First-principles data

When Ag substituting for Cu in CuSe2 (Pnnm) (1 in 8) is calculated with PBEsol, the D(E) averaged from about 0.4 eV below to about 0.4 eV above E$_F$ is 0.450 states/eV per atom.